Calculated properties

[PBE] PdPt3Ge4 (Pm): atomic volume = 17 Å^3/atom
[MACE-MPA-0 (machine-learned potential)] Sc2InAl2N5 (R-3m, rhombohedral), uniaxial strain ∥ [0001]: +1%: atomic volume = 11 Å^3/atom
[rev-vdW-DF2] PbSnBr4 (R-3m): atomic volume = 35 Å^3/atom
[PBEsol] Hf3Nb2N5 (R-3m, rhombohedral), pressure: 12 GPa: atomic volume = 11 Å^3/atom